BaSn2Te3(0 1 0) slab (P-1, No. 2), 7.0 Å thick film by DFT-LDA -> ionization potential (IP) 5.19 eV
Mn2SnS6 (C2/m) by HISS -> computed energy gap 0.45 eV
IrMoRe2Ta4 (Pmmm, No. 47) by DFT-LDA -> heat of formation -0.39 eV per atom
yttrium hexaboride (YB6) (Pm-3m, No. 221), bromine incorporated on the boron sublattice, site fraction 1/24 by DFT (PBEsol) -> density of states N(E) averaged over approximately EF ± 0.4 eV 0.123 states/eV per atom
C2N2NbTa3(11-20) slab (P-6m2, No. 187), 7.4 Å thick film by r2SCAN+SOC -> computed energy gap 0.00 eV
As6CoPd (C2/m, No. 12), neutral oxygen at an interstitial site, 32 atoms per supercell, pure elements as reference by HSE06 hybrid DFT (remark: doubtful: it includes the strain energy of another functional's geometry) -> formation enthalpy -0.81 eV
AgCa2In(1 1 0) slab (Fm-3m, No. 225), 7.9 Å thick film by HISS (remark: doubtful: it includes the strain energy of another functional's geometry) -> γ_surf 0.66 J m⁻²
Al2RhRu(1 1 0) slab (Fm-3m, No. 225), 6.3 Å thick film by HSEsol (remark: doubtful) -> density of states N(E) averaged over approximately EF ± 0.2 eV 0.372 states/eV per atom
LaYAgCu (F-43m), (110) surface, 10.2 Å film by DFT (PBEsol) -> γ_surf 0.94 J m⁻²
As2NbSe2Ta (C2/c, No. 15) by DFT-LDA (remark: doubtful: it includes the strain energy of another functional's geometry) -> ΔH_mix relative to TaAsSe (Immm) and NbAsSe (Immm) -2.109 meV per atom
MoS8WZr2 (Pmm2, No. 25), neutral sulfur vacancy (next to 2 Mo and 1 Zr), 24 atoms per supercell, pure elements as reference by r2SCAN+D3(BJ) -> formation enthalpy 2.48 eV
Ga2Al5P4As3 (R3m), neutral Al vacancy (site 1 of 5), 42-atom cell, from the pure elements by DFT (PBEsol) (remark: doubtful: it relaxed to a cell whose proportions differ from the given one's by over 8%) -> formation enthalpy 5.04 eV